Simulation summary

the gas-phase protolysis BF(CH3)2 + HF → BF2CH3 + CH4 / ωB97X-D3(BJ) / distance between the newly bonded B and F atoms in the first product 1.33 Å / Mayer bond order (MBO) of the newly formed B–F bond in the first product 1.22 / q_B (Hirshfeld, product 1) 0.34 e / distance between the newly bonded H and C atoms in the second product 1.10 Å / Mayer bond index for the H-C bond formed in the second product 1.00